DFT results

## IrCu2Ag in P4/nmm
r²SCAN results
net magnetic moment: 0.0 μB/atom